Calculated properties

orthorhombic TaNa3Se2S2 [Fmm2] / r²SCAN+D3(BJ)-ATM / energy of mixing from Na3TaS4 and Na3TaSe4 in the I-42m structure 0.606 meV/atom